## NbAlMo6 [P4/mmm], +4.5% biaxial strain in the (001) plane, other dimensions held
PET-OMat-S (machine-learned potential) results
energy relative to the unstrained cell: 85.06 meV/atom
mean in-plane stress, positive in tension: 17.42 GPa